Formula & System & Method & Remark & Core-level Zr 3d5/2 binding-energy shift (relative to Zr bonded to 4 N in gaseous Zr(NEtMe)4) [eV] \\
\hline
hydroxylated m-ZrO2(-111) slab with 4.5 bridge-bonded OH per nm² of surface & Zr atom (bonded to 4 N, and to 2 O of the surface) of intact adsorbed Zr(NEtMe)4, surface coverage 0.75 nm⁻² & PBEsol ΔSCF on r2SCAN+rVV10 geometries & not checked against measurements; a bond of the surface opens; less sure for a transition metal in a compound & 0.53 \\